At the PBEsol on HSE06 geometries level, Sr replacing Zr next to Nb replacing Zr in monoclinic zirconium oxide (charge 0, spin 1/2, about C1 symmetry, nucleus: Zr with 7 O at 1.98 to 2.49 Å, 2.1 Å from the atom with the most spin) (remark: this charge is never the stable one; the isotropic part is numerically unsure by about 3 MHz; the isotropic part lacks core polarization) shows an isotropic ⁹¹Zr hyperfine coupling a of 10.1 MHz.
According to DD-PBE0 on HSE06 geometries, C on O's site next to C on O's site in HfZrO4 in Pc (polar orthorhombic phase, Hf and Zr in alternate (001) planes, charge -1, spin 1/2, on the O site with 2 Hf and 2 Zr at a mean 2.19 Å and the O site with 2 Hf and 2 Zr at a mean 2.19 Å, about C1 symmetry, nucleus: Zr with 6 O at 2.04 to 2.76 Å and 2 C at 2.17 to 2.21 Å, 2.21 Å from the atom with the most spin) (remark: hardly checked against measurements for such a metal; this charge is never the stable one; the isotropic part is numerically unsure by about 3 MHz; the isotropic part lacks core polarization) has an isotropic ⁹¹Zr hyperfine coupling a of 10.1 MHz.